| compound | space group | functional | remark | formation energy [eV/atom] | measured |
|---|---|---|---|---|---|
| Mg48Si34O147H62 | Pm, No. 6 | r2SCAN+D4 | - | -2.49 | formation enthalpy = -71425 kJ/mol (antigorite, 298.15 K) |
| kamiokite (Mo3Fe2O8) | - | revPBE+D3 | D3 may have made this false | -1.57 | - |